Calculations on tetragonal zircon bismuth vanadate [I41/amd] (+0.8% biaxial strain in the (100) plane) with HSE yield a calculated bandgap energy of 3.90 eV.
Calculations on YMn3Zn9 [C2/m] with HSE (remark: not the ground state) yield an electronic DOS in a window of about ±0.4 eV centered on the Fermi energy of 0.351 states/eV per atom, a spin polarization near the Fermi level of -8.80 % and a largest atomic spin magnetic moment of 4.027 μ_B.
With PBEsol+DMFT, we obtain for Nb4P5 [I4/m] (-1% biaxial strain in the (001) plane) a max. long-lived d moment (PM state) of 0.108 μ_B, a largest instantaneous d-shell magnetic moment of 1.719 μ_B and a QP mass enhancement of 1.089.
Calculations on Ga2Al4Sb5P [P3m1] with MS1 yield a hole eff. mass (directional harmonic avg.) of 0.157 mₑ and a median optical transition energy of 3.857 eV.
Calculations on rhenium trioxide (ReO3) [P6/mmm] (on the lattice of WO3) with PBEsol+SOC yield an electronic DOS in a window of about ±0.2 eV centered on the Fermi energy of 0.212 states/eV per atom and a mean carrier speed at the Fermi energy of 6.818 10⁵ m/s.
Calculations on Zn2GeTiP4 [I-4] with SevenNet-0 (machine-learned potential) yield an E_form of -0.30 eV/atom.
With DFT-LDA, we obtain for ordered GeSSe0.5Te0.5 [Cm] (on the lattice of Sn2S2SeTe) a calculated bandgap energy of 0.00 eV.
Calculations on ordered Cu2Zn0.5Cd0.5SiS2Se2 [P1] (+1% uniaxial strain along [010]) with r²SCAN yield a hole eff. mass (directional harmonic avg.) of 0.482 mₑ, an E_strain of 0.480 meV per atom and a longitudinal stress in uniaxial tension (+) or compression (−) of 0.852 GPa.
Calculations on fcc Ar [Fm-3m] (at 6 GPa) with r²SCAN+D3(BJ) (remark: doubtful) yield a hole eff. mass (directional harmonic avg.) of 1.435 mₑ.
With PET-OMat-S (machine-learned potential), we obtain for CrAu5As [P4/mmm] (remark: not the ground state) a Voigt–Reuss–Hill shear modulus of 18.30 GPa, an aggregate Young's modulus Y (VRH) of 51.89 GPa, an elastic tensor component C11 of 127.4 GPa, an elastic tensor component C12 of 90.26 GPa, an elastic tensor component C13 of 98.31 GPa and an elastic tensor component C33 of 119.0 GPa.
Calculations on As3SeS2Cl3 [R3] with HSE06+D3(BJ) yield a calculated bandgap energy of 1.81 eV.
Calculations on Fe2Ni7 [P-62m] (-2.4% biaxial strain in the (10-10) plane) with GGA-PBEsol yield an electronic DOS in a window of about ±0.2 eV centered on the Fermi energy of 0.917 states/eV per atom, a spin polarization near the Fermi level of -52.01 %, a largest atomic spin magnetic moment of 2.576 μ_B, an E_strain of 16.67 meV per atom and an average in-plane normal stress (+ tensile, − compressive) of -10.94 GPa.
Calculations on BaScGa2O6 [R-3] with GGA-PBEsol yield a calculated bandgap energy of 0.00 eV.
Calculations on a sheet of BiOCl with r²SCAN yield a cell length a of 3.868 angstrom, a mean NN distance of 2.566 angstrom and a z_max − z_min of the atomic positions of 5.327 angstrom.
Calculations on ordered MgS0.25Se0.75 [Amm2] (+2.4% biaxial strain in the (001) plane) with mTASK yield an electron band mass of 0.37 mₑ.
Calculations on Pb4SnSe3Te2 [R3m] (-1.5% biaxial strain in the (11-20) plane) with r²SCAN yield a lattice parameter c of 53.65 angstrom, a mass density of 7.836 g cm⁻³, a mean NN distance of 3.076 angstrom, a minimum first-shell coordination distance d_min of Sn of 2.989 angstrom, a largest Sn–ligand distance in the first coordination shell of 3.054 angstrom and a strain along the (11-20) plane normal of 1.087 %.
Calculations on rhenium hexafluoride (ReF6) [R-3] with vdW-DF2 yield an atomic volume of 13.0 Å^3/atom.
With r²SCAN, we obtain for ordered In0.75Ga0.25As [I4/mmm] (+1.6% biaxial strain in the (001) plane) a cell length a of 5.706 angstrom, a lattice parameter c of 11.12 angstrom, a mass density of 6.545 g cm⁻³, a mean NN distance of 2.735 angstrom, a minimum first-shell coordination distance d_min of Ga of 2.635 angstrom and a largest Ga–ligand distance in the first coordination shell of 2.853 angstrom.
With PET-OMAD-S+D3(BJ) (machine-learned potential), we obtain for InGa2S3 [C2/m] an E_form of -0.64 eV/atom.
Calculations on AgCuInGaSe4 [I-4] (+3% biaxial strain in the (100) plane, other dimensions held) with SOGGA yield a calculated bandgap energy of 0.00 eV.
Calculations on C4H4O2 [P21] (at 0.5 GPa) with r²SCAN+D3(BJ) (remark: doubtful: two programs disagree under rVV10) yield a hole eff. mass (directional harmonic avg.) of 2.947 mₑ.
With MACE-MPA-0+D3(BJ) (machine-learned potential), we obtain for SbAs3Se2Te4 [Pm] an atomic volume of 27.1 Å^3/atom.
Calculations on Si4Ge7C5 [Pm] with GGA-PBEsol yield a calculated bandgap energy of 0.00 eV.
With HSE, we obtain for Mn2CrTe6 [C2/m] (on the lattice of V2CrTe6) a net spin moment of 0.98 Bohr magnetons per atom.
Calculations on bismuth antimonate (BiSbO4) [Cmmm] with DFT-LDA yield an E_form of -1.39 eV/atom.
With r²SCAN, we obtain for Au3Ag4 [Immm] a largest Ag–ligand distance in the first coordination shell of 2.915 angstrom.
With MACE-MPA-0 (machine-learned potential), we obtain for Mo3Ru3AgAl [Pmm2] an E_form of 0.14 eV/atom.
Calculations on BaSrZr2O6 [Imm2] (-2% uniaxial strain along [100]) with PBE0@PBE yield a calculated bandgap energy of 6.07 eV.
With HSE, we obtain for Ag3Hg [Pm-3m] a calculated bandgap energy of 0.00 eV.
With HSE06+D3, we obtain for C22H17N [C2] (at 4 GPa) a calculated bandgap energy of 3.51 eV.
Calculations on Hf3Si2 [P4/mbm] with rev-vdW-DF2+U yield an electronic DOS in a window of about ±0.2 eV centered on the Fermi energy of 0.685 states/eV per atom.
Calculations on Sn4PbHgSe6 [C2/m] with r²SCAN yield a 589 nm reflectivity of 54.54 %, an index of refraction at 589 nm of 4.937, an extinction coefficient κ (λ = 589 nm) of 2.862, an index of refraction at 193 nm of 0.936 and an extinction coefficient κ (λ = 193 nm) of 1.538.